r²SCAN+rVV10 predicts that AgAuTeSe₃ (space group P2₁/m) has an average volume per atom of 25 Å³/atom.
r²SCAN+rVV10 predicts that C₁₄H₉ClN₂ (space group P2₁) has an average volume per atom of 10 Å³/atom.
r²SCAN gives La₃Fe₂Al₃ (space group C2/m) an average volume per atom of 24 Å³/atom.
r²SCAN predicts that K₃LuSb₂O₆ (space group P3̄m1) has an average volume per atom of 18 Å³/atom.
r²SCAN predicts that Sr₂Ir₄Ge₃As (space group P4̄m2) has an average volume per atom of 19 Å³/atom.
r²SCAN gives AcMnIO₆ (space group P312) an average volume per atom of 15 Å³/atom.
r²SCAN+U gives Li₄CrRhO₆ (space group P1) an average volume per atom of 9 Å³/atom.
r²SCAN+rVV10 predicts that K₂NbI₈ (space group C2/m) has an average volume per atom of 47 Å³/atom.
r²SCAN predicts that SrY2Ir2 (space group I4/mmm) has an average volume per atom of 26 Å³/atom.
r²SCAN+U gives BaMn₆O₁₂ (space group C2/m) an average volume per atom of 11 Å³/atom.
r²SCAN+rVV10 predicts that Cs3La2PuTe6 (space group C2/m) has an average volume per atom of 42 Å³/atom.
r²SCAN predicts that CsMoF₇ (space group Pa3̄) has an average volume per atom of 17 Å³/atom.
r²SCAN+rVV10 gives C₂₄H₁₆CoN₁₀Se₂ (space group P1̄) an average volume per atom of 11 Å³/atom.
r²SCAN predicts that AgCr₅S₈ (space group P2₁/m) has an average volume per atom of 18 Å³/atom.
r²SCAN gives Tl₄MnIn₃S₈ (space group R3̄m) an average volume per atom of 23 Å³/atom.
r²SCAN predicts that TiTa₂Sn (space group Cmcm) has an average volume per atom of 19 Å³/atom.
r²SCAN gives BaGa₄Sn₁₂ (space group Im3̄) an average volume per atom of 28 Å³/atom.
r²SCAN+U predicts that CoFeF₆ (space group P1̄) has an average volume per atom of 12 Å³/atom.
r²SCAN gives Ca₃Ni₆P₅ (space group Pmmn) an average volume per atom of 15 Å³/atom.
r²SCAN predicts that Eu7Au3 (space group P63mc) has an average volume per atom of 33 Å³/atom.
r²SCAN+rVV10 gives Ba₃Nb₂O₇ (space group Cmmm) an average volume per atom of 15 Å³/atom.
r²SCAN+rVV10 gives Ca6YSe8 (space group Fm-3m) an average volume per atom of 27 Å³/atom.
r²SCAN gives Pd2AuAl (space group P4/mmm) an average volume per atom of 15 Å³/atom.
r²SCAN+rVV10 gives Tl₃Mn₂ZrTe₆ (space group C2/m) an average volume per atom of 30 Å³/atom.